Calculated properties

* Hf2Sn2PtS10 (P3m1, trigonal): rev-vdW-DF2 cell volume per atom 22 Å3/atom
* 2H-AgCoO2 (P6_3/mmc, hexagonal): LDA+U cell volume per atom 10 Å3/atom
* PbSnF4 (R-3m): DFT (PBEsol) calculated E_g (direct) 3.295 eV [measured: PbSnF4 (fluorite, Fm-3m): band gap = 3.5 eV (quenched to room temperature)]
* FeCo3Ni (Cm, monoclinic): DFT (PBEsol) formation enthalpy 0.0 eV atom⁻¹
* ordered Si0.5Ge0.4Sn0.1 (R3m, rhombohedral), at 2 gigapascals: GFN1-xTB (tight binding) cell volume per atom 23 Å3/atom
* h-BN: HSEsol calculated E_g 4.8 eV [measured: band gap = 5.9 eV (h-BN, approximate)]
* ordered Zr0.5Hf0.5Si (Pmmm, orthorhombic), keeping the ZrTiSi2 lattice: LAK calculated E_g 0.0 eV
* InSnTe2 (P4/mmm, tetragonal), -0.5% biaxial strain parallel to (001): r2SCAN meta-GGA lowest ω_opt(Γ) (< 0 if imaginary) 33.47 cm⁻¹
* ordered Zr0.5Ti0.5Se2 (P-3m1, trigonal): PBE+D3(BJ) ρ_calc 5.636 g cm⁻³, mean nearest-neighbor separation 2.617 angstrom, lattice parameter a 3.614 angstrom, lattice parameter c 23.70 angstrom, avg. NN distance at the Ti site (6 neighbors) 2.570 angstrom
* GdLaCu4Sn4 (P4mm, tetragonal): PBE+U cell volume per atom 21 Å3/atom
* Ag2BiPO6 (R3), +2.4% uniaxial strain along [0001]: DFT-LDA lattice parameter a 5.217 angstrom, lattice parameter c 15.46 angstrom, ρ_calc 7.542 g cm⁻³, mean nearest-neighbor separation 1.869 angstrom, distance from silver to the closest atom in its first coordination shell 2.240 angstrom, longest Ag bond length in the first coordination shell 2.442 angstrom
* ZrNbMo2Si4 (Pmmm, orthorhombic), keeping the ZrNbTi2Si4 lattice: DFT (PBEsol) electronic density of states near the Fermi level (within about 0.2 eV) 0.704 states/eV per atom
* ordered TiSi0.5Ge0.5 (P-6m2, hexagonal): r2SCAN meta-GGA mean carrier speed at the Fermi energy 3.783 10⁵ m/s
* InGaAl2Se6 (Cm, monoclinic): DFT (PBE) cell volume per atom 29 Å3/atom
* VMnZn6 (P4/mmm, tetragonal): MACE-MPA-0 (machine-learned potential) cell volume per atom 14 Å3/atom
* CuIr (P-6m2): DFT (PBEsol) (remark: without LO-TO splitting) highest phonon wavenumber at q = 0 (without LO–TO splitting) 248 cm⁻¹
* δ-MoN (P6_3mc, hexagonal), (0001)-plane biaxial strain: -3%, cell clamped out of plane: DFT (PBEsol) mean nearest-neighbor separation 2.109 angstrom, distance from nitrogen to the closest atom in its first coordination shell 2.099 angstrom, longest N bond length in the first coordination shell 2.151 angstrom
* Cd3SeTe2 (Cm, monoclinic), ordered, space group Cm, 44% unlike pairs: DFT (PBEsol) ρ_calc 5.782 g cm⁻³, mean nearest-neighbor separation 2.709 angstrom, lattice parameter a 14.91 angstrom, unit-cell parameter b 4.502 angstrom, lattice parameter c 12.69 angstrom, angle β between the conventional lattice vectors a and c 115.2 degrees
* FePd (Pm-3m, cubic): WC (remark: not the ground state) electronic density of states near the Fermi level (within about 0.2 eV) 1.441 states/eV per atom, mean carrier speed at the Fermi energy 2.776 10⁵ m/s, near-E_F spin polarization -84.46 %, maximum local spin moment 3.075 Bohr magnetons [measured: FePd (CuAu type, P4/mmm): ordered moment = 2.9 μB (for Fe, ordered state)]
* Ga2AlBN4 (Pm): DFT (PBEsol) hole conductivity effective mass (directional harmonic mean) 0.611 m₀
* FeSi-type MnSi, +3% biaxial strain parallel to (111): DFT-LDA magnetic moment 0.7 μB per atom [measured: unstrained MnSi (B20, P213): saturation moment per atom = 0.2 μB (spontaneous moment per Mn; helimagnetic in zero field)]
* PtCoAl2 (P4/mmm): DFT (PBEsol) calculated E_g 0.0 eV
* Ge2Si5C5 (P3m1, trigonal), at 2 gigapascals: GFN1-xTB (tight binding) (remark: doubtful: it relaxed to a cell whose proportions differ from the given one's by over 8%) cell volume per atom 13 Å3/atom
* KI (P63/mmc), at 1 GPa: PBE0 calculated E_g 5.6 eV [measured: KI (rocksalt, Fm-3m) at ambient pressure: band gap = 6.0 eV]